Computed values

* Ge2O3(TeO3) in P31m: DFT-HSE06 minimum direct CB1–CB2 splitting near the CBM (HSE06, up to 5 eV) 0.48 eV
* InPO4 in #62, carriers: electrons: DFT-HSE06 minimum direct CB1–CB2 splitting near the CBM (HSE06, up to 5 eV) 1.76 eV
* InAlO3 in #194, carriers: electrons: DFT-HSE06 minimum direct CB1–CB2 splitting near the CBM (HSE06, up to 5 eV) 1.47 eV
* BeSi4O9 in C2: DFT-HSE06 minimum direct CB1–CB2 splitting near the CBM (HSE06, up to 5 eV) 1.53 eV
* PoTeO4 in #14, carriers: electrons: DFT-HSE06 minimum direct CB1–CB2 splitting near the CBM (HSE06, up to 5 eV) 0.01 eV
* ZnSO4 in #19: DFT-HSE06 minimum direct CB1–CB2 splitting near the CBM (HSE06, up to 5 eV) 1.93 eV
* YAsO4 in #63: DFT-HSE06 minimum direct CB1–CB2 splitting near the CBM (HSE06, up to 5 eV) 0.84 eV
* ordered Ga1.5Al0.5O3 in #11, carriers: electrons: DFT-HSE06 minimum direct CB1–CB2 splitting near the CBM (HSE06, up to 5 eV) 1.64 eV
* Ga2Si2O7 in #14, carriers: electrons: DFT-HSE06 minimum direct CB1–CB2 splitting near the CBM (HSE06, up to 5 eV) 1.67 eV
* tetragonal BaTiO3: DFT-HSE06 minimum direct CB1–CB2 splitting near the CBM (HSE06, up to 5 eV) 0.45 eV
* Mg4Sb2O9 in P-3c1, carriers: electrons: DFT-HSE06 minimum direct CB1–CB2 splitting near the CBM (HSE06, up to 5 eV) 0.82 eV
* SnTe3O8 in Ia-3: DFT-HSE06 minimum direct CB1–CB2 splitting near the CBM (HSE06, up to 5 eV) 0.30 eV
* BaSr2Sn2O7 in #136, carriers: electrons: DFT-HSE06 minimum direct CB1–CB2 splitting near the CBM (HSE06, up to 5 eV) 0.11 eV
* TeSe3O in P1: DFT-HSE06 minimum direct CB1–CB2 splitting near the CBM (HSE06, up to 5 eV) 0.24 eV
* chalcopyrite BeGeN2: DFT-HSE06 minimum direct CB1–CB2 splitting near the CBM (HSE06, up to 5 eV) 0.00 eV
* dolomite-type BaSn(BO3)2: DFT-HSE06 minimum direct CB1–CB2 splitting near the CBM (HSE06, up to 5 eV) 2.14 eV